Calculated properties

At the RPBE level, ZnO in F4̄3m (uniaxial strain ∥ [111]: -1.5%) shows an energy relative to the unstrained structure of 0.949 meV atom⁻¹ and an axial stress under uniaxial loading (tensile positive) of -2.082 GPa.

According to vdW-DF-cx, SnSiO4 in C2 (+3% biaxial strain in the (100) plane) has a calculated lowest direct band-gap energy E_dir of 2.257 eV.